Computed values

[HSE06 hybrid DFT] h-BN (P6₃/mmc), O_N-O_N associate, at the measured lattice, charge -1, spin 1/2, about C1 symmetry, nucleus: B with 2 N at 1.45 to 1.48 Å and 1 B at 1.63 Å, 1.63 Å from the atom with the most spin: boron-11 quadrupole coupling constant (QCC) = 3.31 MHz, EFG asymmetry parameter η = 0.61, net unpaired spin inside the atomic Voronoi polyhedron = 0.220 electrons, Ns↑ − Ns↓ in the atom's PAW sphere = 0.007 electrons, net p-electron spin within the atom's projector augmented-wave sphere = 0.106 electrons